When a Cu–N defect pair (Cu_{i}–N_{O}) in alpha-quartz silica (P3221, #154) (charge +1, spin 1/2, about C1 symmetry, nucleus: O with 2 Si at 1.64 to 1.67 Å and 1 Cu at 2.20 Å, 2.2 Å from the atom with the most spin) is calculated with DD-PBE0 on HSE06 geometries, the ¹⁷O A_iso is -22.3 MHz, the ¹⁷O axial hyperfine parameter b with A∥ = a + 2b is -3.97 MHz and the Voronoi spin population of the atom is 0.018 electrons.